At the r²SCAN level, K5Tl(IO3)6 (No. 143) shows a density of 4.50 g cm⁻³, a ΔE vs. competing phases of 2 meV per atom and a cohesive energy per atom of 3.10 eV per atom.
At the r²SCAN level, KNaZnO2 (No. 15) shows a density of 3.55 g cm⁻³, a ΔE vs. competing phases of -13 meV per atom and a cohesive energy per atom of 3.34 eV per atom.
At the r²SCAN level, Eu2NH2 (No. 164) shows a density of 7.14 g cm⁻³, a ΔE vs. competing phases of 21 meV per atom, a cohesive energy per atom of 3.61 eV per atom and an electronic density of states at the Fermi level N(E_F) of 1.24 per eV per atom.
According to r²SCAN, Cs2SiTe3 (C2/m) has a density of 4.06 g cm⁻³, a ΔE vs. competing phases of -7 meV per atom and a cohesive energy per atom of 3.00 eV per atom.
According to r²SCAN+rVV10, TlCaI3 (No. 62) has a density of 5.36 g cm⁻³ and a cohesive energy per atom of 3.19 eV per atom.
According to r²SCAN, KLa2CuTe4 (No. 10) has a density of 5.27 g cm⁻³, a ΔE vs. competing phases of 40 meV per atom and a cohesive energy per atom of 4.16 eV per atom.
According to r²SCAN, Nd2O2Se (I4/mmm) has a density of 6.74 g cm⁻³ and a ΔE vs. competing phases of 35 meV per atom.
According to r²SCAN, CaCeBi2O6 (No. 2) has a density of 7.23 g cm⁻³ and a cohesive energy per atom of 5.14 eV per atom.
At the r²SCAN+rVV10 level, tetragonal BaO2 (No. 139) shows a density of 5.74 g cm⁻³, a ΔE vs. competing phases of -218 meV per atom and a cohesive energy per atom of 4.81 eV per atom. As measured, it has a density of 5.43 g/cm³ (tetragonal).
At the r²SCAN level, MgCuGa (No. 74) shows a density of 5.69 g cm⁻³, a ΔE vs. competing phases of 6 meV per atom, a cohesive energy per atom of 3.02 eV per atom and an electronic density of states at the Fermi level N(E_F) of 0.26 per eV per atom.
According to r²SCAN, LaNi4Cd (No. 51) has a density of 8.58 g cm⁻³, a ΔE vs. competing phases of 45 meV per atom, a cohesive energy per atom of 4.14 eV per atom and an electronic density of states at the Fermi level N(E_F) of 0.74 per eV per atom.
According to r²SCAN, ScNi2Si2 (No. 139) has a density of 5.29 g cm⁻³, a ΔE vs. competing phases of -36 meV per atom, a cohesive energy per atom of 5.33 eV per atom and an electronic density of states at the Fermi level N(E_F) of 0.68 per eV per atom.